compound, system, functional, remark, segregation-induced change in GB specific resistance [fΩ m²], area-normalized resistance [fΩ m²], mean reflection coefficient for electrons [%], Landauer conductance per unit area [×10¹⁵ S/m²]
Cl-decorated Σ11 (113)[1-10] STGB of FCC Ir, "on Ir sites, solute coverage 1.17 atoms/nm²", PBEsol + SOC + Landauer transport, the same calculation in r2SCAN missed its lab check on pure metals' clean boundaries; may not be converged, 0.061, 0.389, 43.0, 1.106
Mo solute at the Σ5 (210)[001] STGB in bcc W, "on W sites, solute coverage 1.11 atoms/nm²", LAK + Landauer transport, the same calculation in r2SCAN missed its lab check on pure metals' clean boundaries; may not be converged, 0.030, 1.62, 54.7, 0.3379